First-principles data

crystal & space group & method & result \\
\hline
Sr2MgWO6 & I4/m & r2SCAN & ε_s 21.0 \\
TmP & Fm-3m & anisotropic Eliashberg theory in r²SCAN & anisotropic Eliashberg Tc with the r2SCAN functional (incl. SOC correction, if any) 0.0 K \\